{"compound": "NaBH8O7", "space_group": "P-1", "system": "+2% biaxial strain in the (001) plane, other dimensions held", "method": "PBE+D3(BJ)", "average electron effective mass [m_0]": 2.42}
{"compound": "tantalum diselenide", "system": "2D sheet", "method": "DFT-PBE", "remark": "without LO-TO splitting", "highest-frequency Γ mode without LO–TO splitting [cm^-1]": 253}
{"compound": "AlFeLa2O6", "space_group": "P4/mmm", "method": "LDA+U", "D(E) averaged from about 0.2 eV below to about 0.2 eV above EF [states/eV per atom]": 0.032, "spin polarisation near the Fermi level [%]": -3.59, "maximum local spin moment [μ_B]": 4.298}
{"compound": "O6ScSr2Ta", "space_group": "Pmm2", "method": "DFT-PBE", "calculated density [g/cm³]": 6.035, "mean nearest-neighbor separation [Å]": 2.134, "unit-cell edge length a [Å]": 4.069, "cell parameter along the b axis [Å]": 8.229, "c [Å]": 4.085, "avg. NN distance at the Sr site (6 neighbors) [Å]": 2.760}
{"compound": "C3NbTaTi", "space_group": "P3m1", "method": "MACE-MPA-0 (machine-learned potential)", "remark": "without LO-TO splitting", "highest-frequency Γ mode without LO–TO splitting [cm^-1]": 651}
{"compound": "CdZnTe2", "space_group": "P3m1", "method": "PET-OMat-S+D3(BJ) (machine-learned potential)", "cell volume per atom [Å3/atom]": 31.4}
{"compound": "ZB indium phosphide", "system": "biaxially strained by -1% in the (001) plane", "method": "DFT-PBE", "lowest q = 0 optical phonon frequency ν_opt (minus sign if imaginary) [cm^-1]": 286.1}
{"compound": "NaCuZnO2", "space_group": "I4mm", "system": "at 7.5 GPa", "method": "DFT-PBEsol", "cell volume per atom [Å3/atom]": 11.2}
{"compound": "Cr2O3", "space_group": "R-3c", "lab value": "ordered moment 2.76 μB (for Cr, extrapolated to 0 K)", "method": "PBE+U", "maximum local spin moment [μ_B]": 2.912}
{"compound": "GeSe", "system": "sheet", "method": "optB86b-vdW", "remark": "without LO-TO splitting", "highest-frequency Γ mode without LO–TO splitting [cm^-1]": 229}
{"compound": "ordered KCl0.5Br0.5", "space_group": "P4/mmm", "system": "pressurized to 3 GPa", "method": "DFT-PBE", "cell volume per atom [Å3/atom]": 30.4}
{"compound": "thortveitite-type indium disilicate", "method": "DFT-PBEsol", "remark": "doubtful", "hole effective mass (harmonic mean over directions) [m_0]": 1.989}
{"compound": "alpha-LiGaO2", "space_group": "R-3m", "system": "-1.2% uniaxial strain along [11-20]", "method": "DFT-r2SCAN", "average electron effective mass [m_0]": 0.42}
{"compound": "CCrNW", "space_group": "P3m1", "method": "SevenNet-l3i5 (machine-learned potential)", "remark": "without LO-TO splitting", "highest-frequency Γ mode without LO–TO splitting [cm^-1]": 881}
{"compound": "ordered K0.5Na0.5I", "space_group": "R-3m", "method": "DFT-r2SCAN", "hole effective mass (harmonic mean over directions) [m_0]": 1.004}
{"compound": "CaF2-type Ga2Pt", "method": "PET-MAD-S 1.6 (machine-learned potential)", "polycrystalline shear modulus in the Voigt-Reuss-Hill approximation [GPa]": 9.18, "Young's modulus E in the Hill approximation [GPa]": 26.80, "stiffness matrix element C11 [GPa]": 123.7, "stiffness matrix element C12 [GPa]": 101.6, "stiffness matrix element C44 [GPa]": 8.11, "Poisson's ratio (Hill)": 0.459}
{"compound": "wurtzite CdS", "space_group": "P63mc", "lab value": "band gap 2.4 eV (295 K)", "method": "WC", "computed band gap Eg [eV]": 1.06}
{"compound": "ordered In0.5Al0.5Sb", "space_group": "P-4m2", "method": "DFT-PBEsol", "cell volume per atom [Å3/atom]": 31.7}
{"compound": "G-phase Cr6Ni16Si7", "method": "DFT-PBE", "unit-cell edge length a [Å]": 11.00}
{"compound": "GST124", "system": "2D sheet, biaxially strained in plane by +3%", "method": "DFT-HSE06", "remark": "doubtful: the step to a band edge, which was taken from another method's bands, may not hold here", "computed band gap Eg [eV]": 0.31}
{"compound": "CoGeNiSi", "space_group": "Pm", "system": "biaxially strained by +2% in the (001) plane", "method": "DFT-PBE", "cell volume per atom [Å3/atom]": 13.1}
{"compound": "AsGa3PSb", "space_group": "Imm2", "method": "WC", "remark": "doubtful: the gap is so narrow that the bands may be inverted", "hole effective mass (harmonic mean over directions) [m_0]": 0.050}
{"compound": "Ba3Pb2", "space_group": "P43212", "method": "PBE+D3(BJ)", "formation energy from the elements [eV/atom]": -0.61}
{"compound": "ordered Ga0.5Al0.5N", "space_group": "P3m1", "system": "ε_biax = -2.4% in the (0001) plane, all other strains zero", "method": "PET-OMAD-S (machine-learned potential)", "lowest q = 0 optical phonon frequency ν_opt (minus sign if imaginary) [cm^-1]": 168.4}